Computed values

When cleavage fracture along a (110) sheet of H_i defects in Nb (Im-3m, #229) (3.24 H per nm² or 1 per 4 primitive cells of the plane, neutral cell, cut between atomic planes 2.34 Å apart, with H on the relaxed surface after cleaving) is calculated with DFT (r2SCAN), the Bader charge on H is -0.61 e, the minimum H-Nb distance is 2.037 angstrom and the height h_H above the highest host surface atom is 1.06 angstrom.